First-principles data

We ran rev-vdW-DF2//r2SCAN+rVV10 on the removal of one surface atom as H2O(g) on hydroxylated monoclinic HfO2(-111), with 2.3 terminal OH and 2.3 bridging OH per nm², after adsorbing 3.1 HCl per nm² (1.31 nm² cell) (remark: not checked against measurements; a rebuilt layer, which a real surface needn't reach; an upper bound) and found that its lowest removal energy found among the sites, with any ligands supplied by the surface is 1.19 eV.
We ran r2SCAN+rVV10 on the removal of one surface atom as Ti(g) on TiN(111), with a full layer of O in the places of the next N, after adsorbing 9.7 Cl per nm² (surface area of 0.93 nm² per cell) (remark: not checked against measurements; a rebuilt layer, which a real surface needn't reach; an upper bound) and found that its lowest removal energy found among the sites, with any ligands supplied by the surface is 12.97 eV.